Crystal & Symmetry & Case & Theory & Result \\
\hline
Sc2GaAl & Cmmm & +2.4% biaxial strain in the (100) plane & GGA-PBE & density of states N(E) averaged over approximately E$_{F}$ ± 0.2 eV 0.696 states/eV per atom; ⟨v$_{F}$⟩ 3.047 10⁵ m/s; energy relative to the unstrained structure 8.450 meV/atom; average in-plane normal stress (+ tensile, − compressive) 2.910 GPa \\
fluorite-type SrF$_{2}$ & - & biaxially strained by +2.4% in the (110) plane & PBE+D3(BJ) & computed smallest valence-to-conduction band gap at the same k-point 6.685 eV \\
RbLiPb2Cl6 & P4/mmm & - & HSE06@PBE & computed band gap E$_{g}$ 2.10 eV \\
Ga$_{2}$AlNAs$_{2}$ & No. 6 & - & MACE-MPA-0 (machine-learned potential) & Voigt–Reuss–Hill shear modulus 32.59 GPa; E$_{Hill}$ 84.83 GPa; ν (Hill average) 0.301; H$_{V}$ (empirical estimate) 4.921 GPa; polycrystalline longitudinal elastic wave velocity v$_{l}$ 4.858 km s⁻¹; shear sound speed (polycrystalline) 2.590 km s⁻¹ \\
GaSb3SeTe5 & Pm & - & vdW-DF-C09 & formation energy per atom -0.18 eV/atom \\
MoIrSi & No. 216 & with the lattice vectors of MoCoSi & LDA & density of states N(E) averaged over approximately E$_{F}$ ± 0.2 eV 0.578 states/eV per atom \\
Ga$_{5}$Al$_{3}$N$_{8}$ & No. 8 & ε = +2% along [001], all other strain components zero & GGA-PBEsol & electron effective mass m* 0.21 m₀ \\
Y$_{2}$ScInN$_{4}$ & No. 160 & - & GGA-PBEsol & electron effective mass m* 0.36 m₀ \\